Calculated properties

diamond cubic Si [Fd-3m], Sn on Si's site next to interstitial C, charge -1, spin 1/2, about Cs symmetry, nucleus: Si with 4 Si at 2.35 to 2.36 Å, 4.17 Å from the atom with the most spin | PBEsol on HSE06 geometries (remark: probably depends on the cell's size; the isotropic part lacks core polarization) | isotropic HFCC of ²⁹Si: -29.5 MHz | ²⁹Si anisotropic hyperfine parameter b (with A∥ = a + 2b): -0.14 MHz
amorphous mixed oxide of indium, gallium and zinc in the atomic proportions 4:1:1, O atom (bonded to 4 In at 2.06 to 2.24 Å), quenched structure 1, no defects | HSE06 on r2SCAN geometries (remark: such values missed their lab check; a learned potential made the glass) | C_Q(¹⁷O): 2.15 MHz
clean silicon (001) 2×1 surface with one gallium atom in the nearest like top-layer site not bonded to the site, reaction SiH2Cl2(g) → SiHCl2* + H* (dissociative adsorption) at the two atoms of one dimer (bare Si and bare Si), lateral cell area of 2.36 nm² | transition-state theory on rev-vdW-DF2//r2SCAN+rVV10 (remark: r2SCAN+rVV10 missed its lab check on barriers) | log10 of the surface reaction rate constant in s⁻¹, starting from the adsorbed state, at 800 °C: 9.9 | log10 of the surface reaction rate constant in s⁻¹, starting from the adsorbed state, at 1000 °C: 10.2
aqueous conversion of [B(C4H4O6)(OH)] (trigonal planar, singlet, ligand bound by 2 alcohol O, protonated at carboxyl O ×2) to [B(C4H5O6)(OH)2] (trigonal planar, singlet, ligand bound by 1 alcohol O, protonated at alcohol O and carboxyl O ×2), balanced by liquid water; ligand, in any protonation state: L-tartrate | r2SCAN-D4/SMD//B3LYP-D4 with no outer waters (remark: not checked against measurements) | change in standard Gibbs free energy at 25 °C: 4.8 kJ mol⁻¹
wurtzite GaN [P63mc, hexagonal], O-on-N substitution (ON), charge +1, C3v symmetry, local vibrational mode: the 2nd highest of 2, in a phonon gap | r2SCAN | mode kinetic energy fraction on the defect O: 0.85 | kinetic energy fraction of the mode localized on a Ga neighbor at 2.04 Å from the defect O: 0.02 | inclination to the c axis of the motion of the oxygen atom in the defect: 1 deg
wurtzite CdS [P63mc], Si on Cd's site, with the pure elements as reservoirs | rev-vdW-DF2 with HSE06 band edges (remark: not checked against measurements) | E_form (EF at midgap): 0.33 eV | favoured charge state with the Fermi energy at the middle of the band gap: 2 e
an O vacancy holding one H in amorphous Ga-Zn oxide (Ga:Zn = 2:1), mean over sites | HSE06 (relaxed in HSE06) (remark: a learned potential made the glass; not checked against measurements; leaves out levels buried in the valence band, so may be too shallow; some of its traps are shallow in r2SCAN, and may ionise in a larger cell) | occupied Kohn-Sham defect level with respect to the conduction band edge, charge -1: -1.75 eV
NH2/NH-terminated β-Si3N4(0001) (6.0 and 6.0 nm⁻², respectively), reaction N-H* + SiH2Cl2 → N-SiHCl2* + H2 (first ligand exchange), lateral cell size 1.50 nm² | RPBE//r2SCAN+rVV10 (remark: r2SCAN+rVV10 missed its lab check on barriers; other bonds change too) | E_act (adsorbed reactants → TS): 1.21 eV | barrier height measured from the separated reactants: 1.59 eV | backward activation energy from the adsorbed product complex: 1.92 eV | overall barrier for reaction and desorption, taken as the largest uphill energy difference from any earlier to any later state: 1.59 eV
amorphous InGaZnO4 with 6.9 OH per nm², O atom (in Cl4HOSi2; bonded to H and Si; donating an H bond to O) of the adsorbed product of the step O-Si(SiCl3)Cl2* + H2O → O-Si(SiCl3)Cl(OH)* + HCl (earlier: Si2Cl6 binds at O-H and loses Cl as HCl; SiCl3 = trichlorosilyl), coverage 0.86 per nm² | HSE06 ΔSCF on r2SCAN+rVV10 geometries (remark: its lab check passed, but had no case like this; one small patch, and a learned potential made the glass; the surface is metastable, as it has a lower form; the product may have lower forms) | BE(O 1s) relative to E_vac of the surface prior to adsorption (single-line experimental calibration): 536.81 eV | EB(O 1s) − EB(substrate O 1s): 2.28 eV
reaction Ru(dmbd)(CO)3* → Ru(CH3C(CH)C(CH2)CH3)(CO)3* + H* on Ru(0001) precovered with 7.5 NH per nm², 1.59 nm² cell, dmbd: 2,3-dimethylbutadiene | optB88-vdW//rev-vdW-DF2 (remark: the same calculation in rev-vdW-DF2 missed its lab check on clean surfaces' barriers; it binds differently on the clean surface) | difference in gas-referenced transition-state energy between the covered and clean surfaces (covered − clean): 1.52 eV
Cl_O defect in a-In-Zn-O (In/Zn = 5/1), O position with first-shell In at 2.04, 2.07, 2.11 Å in the undefected host, EF at the CB minimum, (1/2)Cl2 and (1/2)O2 as energy references | r2SCAN (remark: a learned potential made the glass; not checked against measurements; one site in one model; in a larger cell the conduction band may take its electrons) | defect formation energy E^f[X^q] for q = -1: 4.61 eV
clean W(110) surface, reaction Hf(NMe2)4 → C8H23HfN4* + H* (by C-H scission; Hf(NMe2)4 = tetrakis(dimethylamido)hafnium) at a full inhibitor layer of benzaldehyde (bound by benzaldehyde → C7H5O* + ½ H2; 2.0 per nm²), less one molecule per cell,, at a gas pressure of 10 Pa, in a 1.48 nm² simulation cell | transition-state theory on rev-vdW-DF2//r2SCAN+rVV10 (remark: not checked against measurements; with estimated vibrations) | log10(r_net / s⁻¹) per site at 150 °C, competing reactions neglected: 4.1 | log10(r_net / s⁻¹) per site at 250 °C, competing reactions neglected: 4.1 | log10(r_net / s⁻¹) per site at 350 °C, competing reactions neglected: 3.8
Hf(NEt2)4 adsorbed on hydroxylated anatase TiO2(001), with 4.7 terminal OH per nm², undissociated, 0.39 molecules/nm² | r2SCAN+rVV10 (remark: the gap nearly closes, so it's sensitive to the cell and method; the real surface's reconstruction is left out; at best metastable, as a reacted form is lower in r2SCAN+rVV10) | total Bader charge summed over the adsorbate atoms, net of nuclear charge: 0.19 e | vacuum level shift ΔE_vac due to adsorption: -0.35 eV
gas-phase dissociative electron attachment e⁻ + IrCp(CO)(OH2) → Ir(CO)(OH2)⁻ + Cp | B2GP-PLYP-D3(BJ)//ωB97X-D3(BJ) (remark: not checked against measurements) | thermodynamic threshold (T = 0 K): 1.87 eV
decomposition of adsorbed CHC(O)O to adsorbed CO2 and adsorbed CH on the Rh(111) surface | r2SCAN+rVV10//rev-vdW-DF2 (remark: not checked against measurements; the slab's lower magnetic state isn't used) | reaction energy for separately adsorbed reactants and products: -0.69 eV
AlCl3 on (1×1)-H/Co(0001), H at fcc sites, undissociated, 1.19 molecules/nm² | r2SCAN+rVV10 (remark: not checked against measurements) | adsorption energy relative to ½ Al2Cl6: 0.01 eV